First-principles data

Formula, Case, Method, Remark, Result
CHC(ads) on the mixed Sc–Si termination of ScSi(010) (unit cell edges c < a < b), -, r2SCAN+rVV10//rev-vdW-DF2, the same calculation in rev-vdW-DF2 missed its lab check, formation energy relative to CH4(g) and H2(g) 3.29 eV
SiH3 adsorbed on Co/Si-terminated CoSi(100) precovered with 3.4 CO per nm², 1.17 nm² cell, r2SCAN+rVV10//rev-vdW-DF2, the same calculation in rev-vdW-DF2 missed its lab check on clean surfaces; the slab's lower magnetic state isn't used, formation energy relative to SiH4(g) and H2(g) -1.55 eV; shift in adsorption energy vs. the clean surface (positive if weaker) -0.10 eV
CH3C adsorbed on the Al/Ru-terminated RuAl(110) surface, -, RPBE//rev-vdW-DF2, the same calculation in rev-vdW-DF2 missed its lab check, formation energy relative to CH4(g) and H2(g) 1.61 eV
Ti(CH2) adsorbed on the Si/Ti-terminated Ti5Si3(0001) surface, -, r2SCAN+rVV10//rev-vdW-DF2, "the same calculation in rev-vdW-DF2 missed its lab check; run without spin, with rev-vdW-DF2's change with spin added; the program warned about an electronic state", "formation energy with Ti(s), CH4(g) and H2(g) as reference states 0.25 eV"
interstitial H near the interface of Si2N2O on Si(001), "1.0 Å into the Si from interface 1, bonded to 1 Si at charge +1, bonded to 1 Si at charge -1, Fermi level at the VBM of Si, against H2 molecules", DFT (r2SCAN), one site in one model; not checked against measurements, "formation energy, charge state 0 1.20 eV"
HfH(NH)Cl adsorbed on Hf/N-terminated HfN(100), -, RPBE//rev-vdW-DF2, the same calculation in rev-vdW-DF2 missed its lab check, "formation energy (reference phases: Hf(s), HCl(g), NH3(g), H2(g)) -3.20 eV"
interstitial O near the interface of amorphous Al2O3 on amorphous InGaZnO4, "4.4 Å into the amorphous InGaZnO4 from interface 1, bonded to 2 O at charge +2, bonded to 2 Ga + 1 Zn at charge -2, Fermi level at the VBM of amorphous InGaZnO4, against O2 molecules", HISS, one site in one model; the defect moves or rebonds away from this site; not converged with the cell's size; not checked against measurements, "formation energy, charge state -1 3.05 eV"
interstitial O near the interface of HfO2/SiO2 on Si(001), "0.6 Å into the Si from interface 1, the upper (001) face of Si against SiO2, bonded to 2 Si at charge 0, bonded to 2 Si at charge -2, Fermi level at the VBM of Si, against O2 molecules", HISS, one site in one model; its rebonding leaves an atom further out short of a bond; its depth differs with its charge; not checked against measurements, "formation energy, charge state -2 0.88 eV"
Cu_i point defect near the interface of a-Al2O3 on a-InGa3Zn2O8, "1.0 Å into the amorphous InGa3Zn2O8 from interface 2, bonded to 4 O at charge +3, bonded to 2 O at charge +1, Fermi level at the VBM of amorphous InGa3Zn2O8, against fcc Cu", hybrid DFT (HSE06), one site in one model; includes a wider rearrangement of the stack; a hybrid's energy for a metal is a doubtful reference; not checked against measurements, "formation energy, charge state +1 -1.71 eV"
vacant arsenic site near the boundary between the Al2O3 overlayer and indium-terminated InAs(001), "2.0 Å into the InAs from interface 1, the upper cation-terminated (001) face of InAs against Al2O3, at a site bonded to 4 In, Fermi level at the VBM of InAs, against grey As", DFT (r2SCAN), one site in one model; includes a wider rearrangement of the stack; the defect moves or rebonds away from this site; a charge may be bound only by the small cell; not checked against measurements, "formation energy, charge state 0 1.87 eV"
O vacancy near the interface of amorphous HfO2 on monolayer WSe2, "4.6 Å into the amorphous HfO2 from interface 1, at a site bonded to 4 Hf, Fermi level at the VBM of monolayer WSe2, against O2 molecules", r2SCAN+rVV10, one site in one model; a lower structure may be missing; not checked against measurements, "formation energy, charge state +2 3.47 eV"
cyclo[CH2CH2CH2CH2CH] adsorbed on an Al/Cu-terminated θ-CuAl2(101) slab, -, r2SCAN+rVV10//rev-vdW-DF2, the same calculation in rev-vdW-DF2 missed its lab check, formation energy relative to CH4(g) and H2(g) 3.91 eV